DFT results

1. gaseous gallium tribromide (GaBr3), Ga atom (bonded to 3 Br), isolated molecule: PBEsol ΔSCF on r2SCAN+rVV10 geometries (remark: its lab check passed, but lacked some of these elements; its calibration, in a metal, may not carry over) EB(Ga 2p3/2) (E_vac = 0, calibrated to one experimental line) 1125.52 eV
2. clean 2×1 surface of pseudomorphic Si₀.₇₅Ge₀.₂₅(001) with the Si in-plane lattice parameter (in-plane strain −1.0%), reaction GeH4(g) → GeH3* + H* (dissociative adsorption) at the two atoms of one dimer (bare Ge and bare Ge), 2.36 nm² surface cell: r2SCAN+rVV10 (remark: one random arrangement of the alloy) transition-state interatomic distance of the Ge–Ge bond made in the reaction 2.88 Å, TS distance between the H and Ge atoms that become bonded 1.64 Å, d(Ge–H) at the TS (bond cleaved) 1.89 Å, minimum possible magnitude of the imaginary frequency at the saddle point 322 cm⁻¹